Computed values

AgRhO3 (Pmma) by r²SCAN -> mean Bader charge (Ag) 0.93 e, mean Bader charge (Rh) 1.67 e, mean Bader charge (O) -0.87 e